DFT results

1. Zr₄N (P3̄m1), spin-orbit: if heavy: DFT (r2SCAN) electrical resistivity of a square nanowire 8 nm wide at 300 K (r2SCAN, with any SOC correction) 76.6 micro-ohm cm